Calculated properties

Compound  Symmetry  Case  Theory  Remark  Result
rhombohedral Br1 F2 Na1  R-3m  -  GGA-PBEsol  -  median energy of optical excitations 7.767 eV
Ge6SnSe8  R-3  -  vdW-DF  -  direction-averaged hole mass m_h (harmonic mean) 0.974 m₀
tetragonal Cr2 N1 Pt1 W1  P4/mmm  -  GGA-PBEsol  -  E_f -0.35 eV/atom
hexagonal Ag1 Ga2 Mg6  P-62m  -  r²SCAN  -  K_0 53 GPa
monoclinic La1 O6 Pb2 Ta1  C2/m  -  MACE-MPA-0 (machine-learned potential)  -  E_f -2.48 eV/atom
tetragonal Br1 I1 Na2 O8  I-4m2  -  LDA  -  theoretical minimum direct band gap 2.223 eV
tetragonal In1 La2 Ni4 Si3  P-4m2  -  HSE  doubtful: it includes the strain energy of another functional's geometry  E_f -0.68 eV/atom
tetragonal Ni1 V1  P4/mmm  +0.5% [001] uniaxial strain  MACE-MPA-0 (machine-learned potential)  -  strain energy per atom 0.243 meV per atom; uniaxial stress (tension positive) 1.283 GPa
Cd3Zn2Te4Se  Cm  at 1.5 GPa  revM06  -  theoretical minimum direct band gap 3.017 eV
orthorhombic Lu2 Pd6 Sc3 Y1  Immm  uniaxial ε_[001] = +1%, ε_⊥ = 0  GGA-PBEsol  -  density of electronic states g(E) within roughly 0.4 eV on either side of the Fermi level 0.664 states/eV per atom; strain energy per atom 0.962 meV per atom; uniaxial stress (tension positive) 1.621 GPa
monoclinic Cs1 O2 Rb1  C2  C2 configuration, 62% heteroatomic pairs  DD-r²SCANH  -  theoretical energy band gap 4.82 eV
hexagonal Bi1 Li1  P63/mmc  -  LDA  doubtful  density of electronic states g(E) within roughly 0.2 eV on either side of the Fermi level 0.367 states/eV per atom
Co8Ru  I4/mmm  -  r²SCAN  doubtful: two programs disagree under PBEsol  density of electronic states g(E) within roughly 0.2 eV on either side of the Fermi level 0.678 states/eV per atom; spin polarisation of the electronic states near the Fermi level -52.67 %
orthorhombic Ge6 K1  Cmcm  -  HISS  -  volume 22.8 Å^3/atom
trigonal La1 P2 Pt2 Sr1  P-3m1  biaxial ε_∥ = +2%, (0001) plane  PET-OMat-S (machine-learned potential)  -  volume 22.3 Å^3/atom
orthorhombic Co1 Ir1 Zn6  Pmm2  -  optB86b-vdW  -  density of electronic states g(E) within roughly 0.2 eV on either side of the Fermi level 0.455 states/eV per atom
Ba2Mn3O5  Immm  -  SevenNet-0 (machine-learned potential)  -  volume 15.7 Å^3/atom
trigonal Ga7 In1 Se5 Te3  P3m1  biaxial ε_∥ = +1.5%, (0001) plane  rev-vdW-DF2  -  strain energy per atom 2.888 meV per atom; mean in-plane normal stress in the tension-positive convention 1.149 GPa
tetragonal Mo2 Nb1 W5  P42/mmc  -  PET-OMat-S (machine-learned potential)  -  Hill-averaged shear modulus G_H 118.8 GPa; E_VRH 310.6 GPa; highest Γ-point phonon frequency of the simulation cell 276.2 cm-1; relative energy E_rel (reference: I4/mmm ordering) -1.584 meV per atom; Hill-averaged Poisson ratio 0.307; speed of sound (longitudinal, polycrystalline) 5.274 km/s
rhombohedral Ag1 I6 In2 Y1  R3  -  GGA-PBEsol  -  electron effective mass m* 0.49 m₀
CoAg2AuIn2  P3m1  -  PET-OMat-S (machine-learned potential)  without LO-TO splitting  top zone-centre optical mode 158 cm-1
Ba2SrIn2As4  C2/m  +2.4% biaxial strain in the (001) plane, other dimensions held  r²SCAN  -  strain energy per atom 9.837 meV per atom; mean in-plane normal stress in the tension-positive convention 2.132 GPa
tetragonal In5 Ti4 Zn1  P4/mmm  -  HSE  -  E_f -0.13 eV/atom
rhombohedral Cl2 F1 La1  R3m  +1% [1-100] uniaxial strain  rev-vdW-DF2  -  direction-averaged hole mass m_h (harmonic mean) 1.114 m₀; strain energy per atom 0.573 meV per atom; uniaxial stress (tension positive) 0.766 GPa